[transition-state theory on RPBE with PBEsol's prefactor] one Cu adatom on Cu(100) with substitutional Cr at x = 0.25 in the first atomic layer (remark: not checked against measurements; the added element's arrangement is assumed; the prefactor is assumed, and may be tenfold off): single-path rate of place exchange between adatom and surface atom at 25 °C = 2.7 s⁻¹, single-path rate of place exchange between adatom and surface atom at 100 °C = 760 s⁻¹, single-path rate of place exchange between adatom and surface atom at 250 °C = 470000 s⁻¹, single-path rate of place exchange between adatom and surface atom at 400 °C = 1.7e+07 s⁻¹
[transition-state theory on RPBE with r²SCAN+rVV10's prefactor] one Mo adatom on Mo(110) with substitutional Ni at x = 0.25 in the first atomic layer (remark: not checked against measurements; the added element's arrangement is assumed; the prefactor is assumed, and may be tenfold off): single-path rate of place exchange between adatom and surface atom at 25 °C = 1.1e-07 s⁻¹, single-path rate of place exchange between adatom and surface atom at 100 °C = 0.00091 s⁻¹, single-path rate of place exchange between adatom and surface atom at 250 °C = 26 s⁻¹, single-path rate of place exchange between adatom and surface atom at 400 °C = 7500 s⁻¹